Task: estimate the r2SCAN meta-GGA result for Sr5Au2 (No. 15).
Answer: mean Bader basin volume V_Bader of Sr 30.7 Å^3 and mean Bader basin volume V_Bader of Au 60.8 Å^3

Task: estimate the r2SCAN meta-GGA result for YCo2Ga3 (No. 63).
Answer: mean Bader basin volume V_Bader of Y 16.0 Å^3, mean Bader basin volume V_Bader of Co 14.4 Å^3 and mean Bader basin volume V_Bader of Ga 16.3 Å^3

Q: What does r2SCAN meta-GGA give for Sr2CdZn4Sn3 (No. 115)?
A: The mean Bader basin volume V_Bader of Sr is 20.4 Å^3, the mean Bader basin volume V_Bader of Cd is 25.0 Å^3, the mean Bader basin volume V_Bader of Zn is 19.7 Å^3 and the mean Bader basin volume V_Bader of Sn is 30.8 Å^3.

Task: estimate the r2SCAN meta-GGA result for Ba2MgPt2 (No. 71).
Answer: mean Bader basin volume V_Bader of Ba 28.1 Å^3, mean Bader basin volume V_Bader of Mg 10.7 Å^3 and mean Bader basin volume V_Bader of Pt 35.3 Å^3

Task: estimate the r2SCAN meta-GGA result for scandium disilicide (No. 141).
Answer: mean Bader basin volume V_Bader of Sc 10.6 Å^3 and mean Bader basin volume V_Bader of Si 20.0 Å^3

Task: estimate the r2SCAN meta-GGA result for TiNbPdCu (No. 99).
Answer: mean Bader basin volume V_Bader of Ti 10.5 Å^3, mean Bader basin volume V_Bader of Nb 18.2 Å^3, mean Bader basin volume V_Bader of Pd 18.7 Å^3 and mean Bader basin volume V_Bader of Cu 13.7 Å^3

Q: What does r2SCAN meta-GGA give for Au5Si (P1)?
A: The mean Bader basin volume V_Bader of Au is 20.2 Å^3 and the mean Bader basin volume V_Bader of Si is 10.5 Å^3.

Q: What does r²SCAN+U give for ZnCoP2O7 (No. 2)?
A: The mean Bader basin volume V_Bader of Zn is 10.2 Å^3, the mean Bader basin volume V_Bader of Co is 9.3 Å^3, the mean Bader basin volume V_Bader of P is 2.8 Å^3 and the mean Bader basin volume V_Bader of O is 13.4 Å^3.